DFT results

compound	space group	system	functional	work function [eV]
Th5Pd2 intermetallic	C2/c, monoclinic	(1 1 -1) slab	r²SCAN	3.3
YNb2Al4 intermetallic	I4/mmm, tetragonal	(1 0 1) slab	r²SCAN	4.5
tantalum carbide (Ta3C2)	P-3m1, trigonal	(01-17) slab	r²SCAN	4.0
zirconium palladium germanide (ZrPdGe)	Pnma, orthorhombic	(1 0 1) slab	r²SCAN	3.8
Ti5Sn2	C2/m	(31-1) surface	GGA-PBEsol	4.3
LuCuAsO	P4/nmm, tetragonal	(1 0 3) slab	r²SCAN	4.5
Sc4Sb3S	Cmmm, orthorhombic	(2 0 1) slab	r²SCAN+rVV10	3.9
RhPt3Bi8 intermetallic	P2/m, monoclinic	(2 1 -2) slab	r²SCAN+rVV10	4.3
tantalum niobium boride (TaNbB)	Cmcm, orthorhombic	(0 4 1) slab	r²SCAN+rVV10	4.8
ScIn2	Cmmm	(010) surface	r²SCAN	3.9
ZrFe3 intermetallic	Pm-3m, cubic	(2 1 0) slab	r²SCAN	3.8
scandium hafnium nitride (ScHf6N)	C2/c, monoclinic	(2 0 -1) slab	r²SCAN	4.4
hafnium silicide (HfSi)	Cmcm, orthorhombic	(0 0 1) slab	r²SCAN	3.7
Sc2TaOs3 intermetallic	Cmmm, orthorhombic	(0 1 0) slab	r²SCAN	4.2
praseodymium rhodium boride (PrRh3B)	Pm-3m, cubic	(1 1 1) slab	r²SCAN	4.1
ruthenium silicide (RuSi2)	Cmce, orthorhombic	(1 1 0) slab	GGA-PBEsol	4.9
LaPd5 intermetallic	P6/mmm, hexagonal	(10-12) slab	GGA-PBEsol	4.3
vanadium aluminum boride (V2AlB6)	P6/mmm, hexagonal	(0001) slab	r²SCAN	4.9
Sc5BS4	I4/m	(110) surface	r²SCAN	2.9
BaPt	P63/mmc	(11-24) surface	r²SCAN+rVV10	2.5
calcium copper germanide (CaCu6Ge2)	P4/mmm, tetragonal	(1 1 3) slab	r²SCAN	4.2
zirconium niobium carbide (Zr2NbC2)	C2/m, monoclinic	(0 1 0) slab	r²SCAN	3.7
Ni3PtAl4 intermetallic	P4/mmm, tetragonal	(1 0 4) slab, nonmagnetic calculation	r²SCAN	4.8
DyZn5	P6/mmm	(21-32) surface	r²SCAN	4.2
scandium zirconium nitride (Sc4ZrN5)	I4/m, tetragonal	(0 0 1) slab	r²SCAN	2.4
Sr3ZnIn intermetallic	P21/m, monoclinic	(1 0 0) slab	r²SCAN	2.6
plutonium ruthenium boride (PuRuB4)	Cmmm, orthorhombic	(1 3 1) slab	r²SCAN	3.9
ScHf3 intermetallic	Cmcm, orthorhombic	(1 1 2) slab	r²SCAN	3.5
Sb2AsTe	R-3m, rhombohedral	(10-14) slab	r²SCAN+rVV10	4.5
Hf3Cu4Si4	Immm	(011) surface	r²SCAN	3.9
Hg8In intermetallic	I4/mmm, tetragonal	(6 3 1) slab	r²SCAN+rVV10	4.2
Dy6Ni2Ga intermetallic	Immm, orthorhombic	(1 1 0) slab, nonmagnetic calculation	r²SCAN	3.5